Calculations on a missing O atom paired with In-site Hf (VO–HfIn) in bixbyite In2O3 (6-fold O-coordinated In site, mean distance 2.19 Å, total magnetic moment 1 μB for q = +2 and 0 μB for q = +1) with DD-r²SCAN (remark: the pair isn't bound at some charges; from an extrapolated curve; such barriers missed their lab check, and real ones can be far lower) yield a classical electron capture barrier at charge +2 from the configuration coordinate diagram of 0.00 eV and an electron capture barrier from Marcus theory (initial charge state +2) of 0.01 eV.
With binary-encounter-Bethe (BEB) theory on G0W0 levels//ωB97X-D3(BJ), we obtain for gaseous Ni(PF3)2 (name: bis(trifluorophosphine)nickel) (remark: not checked against measurements) a total electron-impact ionization cross section at 70 eV of 15.6 Å², a total electron-impact ionization cross section at 100 eV of 16.7 Å², a total electron-impact ionization cross section at 200 eV of 15.5 Å², a total electron-impact ionization cross section at 500 eV of 10.5 Å² and a total electron-impact ionization cross section at 1000 eV of 6.77 Å².
With r²SCAN ΔSCF on HSE06 geometries, we obtain for a Hf atom (bonded to 5 O at 1.97 to 2.24 Å and 1 N at 2.16 Å; bonded to the added N; 1.5 Å into the orthorhombic Hf0.5Zr0.5O2 from the interface) at an O vacancy with added N (charge +3; spin moment 2 μB; 0.1 Å into the orthorhombic Hf0.5Zr0.5O2 from the interface) in a stack of interface model of orthorhombic Hf0.5Zr0.5O2(100) on a-SiO2 (remark: atoms' shifts narrowly missed their lab check; one small model of the interface; the alloy is an ordered stand-in; the mean of any spin-split line; includes a wider rearrangement of the stack; atoms move off their sites; the frozen core made Hf's shifts 21% too large in test molecules) a XPS binding-energy shift of Hf 4f from the same atom's defect-free value of 0.74 eV.
Calculations on Zn-site Na paired with Zn-site Ag (NaZn–AgZn) in zincite (ZnO) (charge -1, spin 1/2, about Cs symmetry, nucleus: O with 3 Zn at 1.94 to 1.95 Å and 1 Ag at 2.26 Å, 2.26 Å from the atom with the most spin, mean of 2 alike) with HSE06 (remark: sensitive to the k-mesh) yield a smallest-magnitude principal value of the ¹⁷O hyperfine tensor of -8.41 MHz, a principal component of A(¹⁷O) with the second-largest magnitude of -8.56 MHz, a ¹⁷O A-tensor eigenvalue of largest magnitude of -52.1 MHz and a core-polarization contribution to the ¹⁷O isotropic hyperfine coupling constant of 12.2 MHz.
With r²SCAN, we obtain for oxygen interstitial close to the amorphous Al2O3/amorphous In3GaZn2O8 interface (site 7.3 Å deep on the a-In3GaZn2O8 side of interface 2, coordination 1 In + 1 O + 1 Zn for q = +2, 2 In + 2 Zn for q = -2) (remark: one site in one model; one charge is only metastable; the glass itself may hold the carrier; not converged with the cell's size; the same calculation in HSE06 missed its lab check) a defect level (+2/+1) above E_V of a-In3GaZn2O8 of -0.05 eV.
Calculations on an F atom (in F4Ta; bonded to Ta, and to Hf of the surface; F-Ta 2.00 Å, F-surface Hf 2.20 Å) of reacted TaF5 (split into F4Ta (on Hf and O) and F (on Hf)) on clean (-111)-oriented monoclinic HfO2 surface (0.76 nm⁻² coverage) with PBEsol ΔSCF on r²SCAN+rVV10 geometries (remark: its lab check passed, but had no case like this; other products may be lower) yield a F 1s binding energy (referenced to the vacuum level of the adsorbate-free surface, calibrated to one measured line) of 690.70 eV.
Calculations on the band of the bend of SiH bonded to three Si (2 modes per cell) beside the reacting site before the step SbH3(g) → SbH2* + H* (at two bonded surface atoms (bare Si and bare Si)) on otherwise H-covered Si(110) (1.3 nm² cell) with PBEsol (remark: not checked against measurements) yield an IR intensity per cell from the dynamic dipole normal to the surface of 0.8 km/mol.
Calculations on an N vacancy near the interface of pseudomorphic Al0.5Ga0.5N on GaN(0001) (4.1 Å from interface 2 toward the Al0.5Ga0.5N interior, N-face ((000-1)) GaN abutting Al0.5Ga0.5N, neighbour shell 2 Al + 2 Ga) with HSE06 (remark: one site in one model) yield a total spin moment in charge state +3 of 0.00 Bohr magnetons and a d_min(Al-Ga) across the vacancy, q = +3 of 3.98 Å.
With HSE06, we obtain for Si-site Pd (PdSi) in β-Si3N4 (charge -2, spin 1, about Cs symmetry, nucleus: N with 3 Si at 1.73 to 1.77 Å, 3.11 Å from the atom with the most spin) a p-orbital spin population in the atom's PAW sphere of 0.012 electrons.
With LDA + Kubo-Greenwood on PBEsol geometries, we obtain for Ta60C15N25 with an amorphous structure (liquid-quenched, without atomic vibrations) (remark: the same calculation in r2SCAN missed its lab check on glasses; a learned potential made the glass) a ρ(T → 0) of 213 μΩ·cm.
With r²SCAN, we obtain for a Zn atom (bonded to 4 O; to 5 O without the defect; 1.86 Å from the defect) at an O vacancy (charge 0; the missing O was bonded to 4 Zn; nearest metals Zn at 1.6 Å, Zn at 1.7 Å, Zn at 1.9 Å, Zn at 2.4 Å and Zn at 3.1 Å) in amorphous Ga-Zn oxide (Ga:Zn = 1:5) (remark: such values missed their lab check; a learned potential made the glass) a ⁶⁷Zn quadrupole coupling constant (C_Q) of -18.8 MHz and an electric field gradient asymmetry parameter of 0.38.
Calculations on an O atom (neighbours Zn at 1.98 Å (which has 4 O), Zn at 2.05 Å (4 O), Zn at 2.09 Å (5 O), In at 2.33 Å (5 O)) in In-Zn-O in the amorphous phase (In:Zn at. ratio 1:2) (non-defective cell, melt-quench realization 5, spectrum broadened by 1 eV, photon energies calibrated using the experimental ZnO peak) with r²SCAN with a full core hole (remark: not checked against measurements; a learned potential made the glass) yield a σ_peak (O K-edge absorption, 1st of 2 peaks) of 1.00 Mb and a σ_abs at O K-edge peak 2 of 2 of 0.96 Mb.